{"compound": "Au2Se2Sr", "space_group": "I41/amd, #141", "method": "AMSET (on r2SCAN's bands)", "electron mobility in the cell [cm²/Vs]": 29.0, "μh in the photovoltaic cell [cm²/Vs]": 20.5}
{"compound": "As3Te6Y", "space_group": "P21/m, #11", "method": "AMSET (on r2SCAN's bands)", "electron mobility in the cell [cm²/Vs]": 175.0, "μh in the photovoltaic cell [cm²/Vs]": 19.5}
{"compound": "Sc2Se2Te", "space_group": "Immm, #71", "method": "AMSET (on r2SCAN's bands)", "electron mobility in the cell [cm²/Vs]": 47.9, "μh in the photovoltaic cell [cm²/Vs]": 148.7}
{"compound": "Bi3S6Sb", "space_group": "P21/m, #11", "system": "light: 450, lifetime: 1, gap: HSE06, bands: semilocal", "method": "AMSET (on r2SCAN's bands)", "electron mobility in the cell [cm²/Vs]": 23.6, "μh in the photovoltaic cell [cm²/Vs]": 5.4}